DFT results

Within r2SCAN+U, Sr$_2$FeSbO$_6$ [I4/m] is found to have a total magnetic moment per atom of 0.00 μB per atom.
Sr$_2$Ni$_6$B [Fm$\bar{3}$m] was studied in DFT-r2SCAN, where its total magnetic moment per atom equals 0.00 μB per atom.
Li$_4$NiSi$_2$O$_7$ [P1] was studied in r2SCAN+U, where its total magnetic moment per atom equals 0.00 μB per atom.
Pb$_2$PuO$_5$ [C2/m] was studied in DFT-r2SCAN, where its total magnetic moment per atom equals 0.00 μB per atom.
SrCaMnNbO6 [I-4m2] was studied in r2SCAN+U, where its total magnetic moment per atom equals 0.00 μB per atom.
Within r2SCAN+U, CaTi2O4-type MgCr$_2$O$_4$ is found to have a total magnetic moment per atom of 0.00 μB per atom.
Within r2SCAN+U, CaCuGe$_2$O$_6$ [C2/c] is found to have a total magnetic moment per atom of 0.10 μB per atom.
Within DFT-r2SCAN, Y4Mg5In [C2/m] is found to have a total magnetic moment per atom of 0.02 μB per atom.
Zr$_2$Fe$_2$Ga [P4/mbm] was studied in DFT-r2SCAN, where its total magnetic moment per atom equals 0.65 μB per atom.
Within DFT-r2SCAN, Sr$_2$N$_2$Cl [C2/c] is found to have a total magnetic moment per atom of 0.00 μB per atom.
Within r2SCAN+U, Fe$_7$(P$_6$TeO$_{24}$)(PO$_4$)$_6$ [P1] is found to have a total magnetic moment per atom of 0.00 μB per atom.
Within r2SCAN+U, Ba2Ni7F18 [P-1] is found to have a total magnetic moment per atom of 0.07 μB per atom.